Computed values

Within PET-OMat-S (machine-learned potential), the neutral Ag vacancy (next to 7 Ag, 2 Au and 3 Pd) in PdAuAg4 in C2/m (36-atom host supercell, chemical potentials taken from the elemental phases) is found to have an energy of formation of 0.88 eV. Neutral antisite Mg on the Zn sublattice (site 1 of 3) in MgCd2Zn3Te6 in Cm (calculated in a cell of 36 atoms) was studied in r2SCAN0, where its theoretical largest eigenvalue gap in the neighborhood of the Fermi level equals 3.036 eV and its theoretical E_LUMO − E_HOMO equals 3.036 eV. The neutral C vacancy (site 1 of 4) in Ta2TiC3 in Pmmm (calculated in a cell of 48 atoms) was studied in vdW-DF3-opt1, where its DOS within ~0.4 eV of EF equals 0.312 states/eV per atom. Within DFT (r2SCAN), the neutral Cd vacancy in Rb2MgCdF6 in P4/mmm (40-atom host supercell, chemical potentials taken from the elemental phases) is found to have an energy of formation of 8.61 eV.